| crystal | space group | functional | total magnetic moment per atom [μ_B/atom] |
|---|---|---|---|
| B2 Rh3 Zr1 | P6/mmm, hexagonal | DFT (PBE) | 0.0 |